First-principles data

When the Ga_{Si} defect in 4H-SiC (4H polytype, -1 charge state, Si site with 4 C neighbors at 1.89–1.90 Å) is calculated with r2SCAN meta-GGA (remark: such values missed their lab check), the average change in carbon 1s binding energy from its perfect-crystal value for 4 atoms 2.0 Å from the defect center (initial-state approximation) is -0.87 eV.